Relaxed structures from a DFT study of the gas-phase ligand exchange Pt(CH3)2(cod) + Al(C2H5)3 → Pt(C2H5)(CH3)(cod) + Al(C2H5)2(CH3); cod: 1,5-cyclooctadiene

They can include metastable forms and fragments. Learned potentials proposed many of the starting structures.

A free molecule (11 C, 20 H and 1 Pt atoms, singlet), relaxed in ωB97X-D3(BJ):
32
pbc="F F F"
Pt 0.565 0.079 -0.491
C 0.63 1.635 -1.847
H -0.385 1.812 -2.251
H 1.26 1.357 -2.708
C 1.16 2.935 -1.232
H 1.173 3.761 -1.966
H 2.188 2.815 -0.855
H 0.544 3.271 -0.38
C 2.561 -0.209 -0.903
H 3.077 -0.803 -0.127
H 3.11 0.738 -1.029
H 2.649 -0.76 -1.857
C 0.396 -1.97 0.358
H 1.287 -2.482 -0.019
C 0.569 -1.099 1.42
H 1.592 -0.961 1.785
C -0.539 -0.611 2.34
H -1.313 -1.387 2.428
H -0.124 -0.488 3.352
C -1.157 0.728 1.895
H -2.139 0.874 2.379
H -0.515 1.551 2.248
C -1.288 0.884 0.394
H -1.335 1.919 0.042
C -1.656 -0.107 -0.505
H -1.935 0.219 -1.512
C -2.081 -1.517 -0.123
H -2.85 -1.855 -0.834
H -2.574 -1.5 0.86
C -0.92 -2.529 -0.137
H -1.192 -3.429 0.444
H -0.757 -2.87 -1.171

The products' complex (1 Al, 16 C, 33 H and 1 Pt atoms, singlet), relaxed in ωB97X-D3(BJ):
51
pbc="F F F"
Pt 0.187 0.997 0.408
C 2.277 -2.08 -0.145
H 2.069 -2.494 0.855
H 3.169 -1.436 -0.068
H 2.572 -2.942 -0.772
C 2.064 1.339 -0.343
H 2.234 1.049 -1.388
H 2.171 2.438 -0.29
H 2.856 0.891 0.276
C -1.782 0.182 1.289
H -2.266 -0.26 0.417
C -1.77 1.557 1.363
H -2.287 2.1 0.566
C -1.369 2.403 2.552
H -2.25 2.582 3.194
H -1.074 3.391 2.162
C -0.212 1.833 3.396
H -0.587 1.099 4.122
H 0.219 2.652 3.991
C 0.899 1.204 2.571
H 1.802 1.808 2.432
C 0.982 -0.131 2.245
H 1.942 -0.504 1.882
C -0.034 -1.196 2.578
H 0.157 -1.576 3.598
H 0.148 -2.039 1.897
C -1.504 -0.758 2.45
H -1.856 -0.292 3.381
H -2.122 -1.658 2.313
Al 0.743 -1.24 -1.081
C 1.115 -0.908 -3.002
H 0.241 -0.462 -3.51
H 1.953 -0.21 -3.176
C 1.434 -2.26 -3.666
H 1.596 -2.179 -4.756
H 0.616 -2.988 -3.521
H 2.343 -2.718 -3.241
C -0.957 -2.25 -0.871
H -1.324 -2.334 0.165
H -0.615 -3.277 -1.119
C -2.101 -1.875 -1.821
H -1.76 -1.864 -2.869
H -2.96 -2.568 -1.766
H -2.492 -0.863 -1.62
C -0.569 1.606 -1.406
H 0.007 1.23 -2.259
H -1.596 1.221 -1.525
C -0.576 3.139 -1.455
H -1.136 3.594 -0.621
H 0.446 3.548 -1.422
H -1.041 3.501 -2.389

The reactants' complex (1 Al, 16 C, 33 H and 1 Pt atoms, singlet), relaxed in ωB97X-D3(BJ):
51
pbc="F F F"
Pt -0.513 -1.378 -0.219
C 0.286 -1.372 -2.107
H 1.364 -1.142 -2.107
H -0.214 -0.72 -2.832
H 0.163 -2.413 -2.46
C -2.273 -0.736 -1.049
H -3.031 -0.497 -0.287
H -2.205 0.113 -1.743
H -2.632 -1.598 -1.641
C -1.54 -2.167 1.638
H -2.563 -2.312 1.276
C -1.143 -0.873 1.903
H -1.876 -0.077 1.752
C 0.1 -0.462 2.656
H -0.108 -0.488 3.741
H 0.295 0.59 2.405
C 1.358 -1.294 2.344
H 1.41 -2.181 2.99
H 2.242 -0.689 2.592
C 1.479 -1.729 0.894
H 2.191 -1.173 0.28
C 1.013 -2.92 0.384
H 1.424 -3.245 -0.576
C 0.207 -3.97 1.12
H 0.892 -4.672 1.628
H -0.325 -4.563 0.359
C -0.817 -3.413 2.127
H -0.338 -3.201 3.092
H -1.566 -4.193 2.329
Al -0.074 1.309 -0.702
C 1.801 1.433 -0.054
H 1.992 0.98 0.931
H 2.49 0.94 -0.764
C 2.128 2.937 0.026
H 3.186 3.139 0.271
H 1.52 3.435 0.8
H 1.915 3.456 -0.924
C -0.218 1.912 -2.59
H -0.505 2.979 -2.507
H -1.065 1.445 -3.125
C 1.054 1.818 -3.445
H 1.364 0.774 -3.61
H 0.935 2.278 -4.442
H 1.906 2.323 -2.96
C -1.416 2.163 0.503
H -2.382 1.63 0.501
H -1.057 2.137 1.548
C -1.665 3.628 0.1
H -2.329 4.159 0.805
H -0.728 4.207 0.044
H -2.133 3.694 -0.896
